Simulation summary

* Mn16TiSi15O48 (P1), (-111) surface: r2SCAN surface energy per unit area 0.83 J m-2
* chalcopyrite zinc tin phosphide: G0W0 from r2SCAN (with r2SCAN's spin-orbit coupling added) calculated minimum direct band gap (G0W0+SOC) 1.70 eV, calculated offset of the smallest direct gap above the band gap in G0W0 with SOC 0.00 eV
* BiScS3 (R3c, #161): HSE06 with spin-orbit coupling HSE06 direct–fundamental gap difference including SOC 0.03 eV, SOC-induced band gap narrowing (HSE06) 0.81 eV
* MgBe2N2 (P-3m1, #164): r2SCAN+rVV10 mass density 3.10 g cm⁻³, E_compound − E_competing phases -99 meV per atom, energy of cohesion 5.10 eV/atom
* Na5BiO5 (C2/m, #12): r2SCAN net magnetization 0.00 μB per atom
* PrRhI (P-3m1, #164): r2SCAN+D4 (remark: 4f moments left out) net magnetization 0.00 μB per atom
* SnSe15O32 (Cm, #8): r2SCAN ion-clamped dielectric constant (r²SCAN) 3.94
* ZnHfF6 (R-3, #148): DD-r2SCANH with spin-orbit coupling DD-r²SCANH Eg(min. direct) − Eg(fundamental) 0.44 eV
* LaNiB3O7 (Cmme, #67): r2SCAN+U net magnetization 0.00 μB per atom
* B33 ZrNi(111) slab, without spin polarization: r2SCAN+rVV10 surface energy per unit area 2.06 J m-2
* Hg3Bi4Sb2 (P-1, #2): HSE06 calculated electronic band gap 0.00 eV
* Mg5VO6(131) slab (C2/m, #12): r2SCAN+U IP 2.40 eV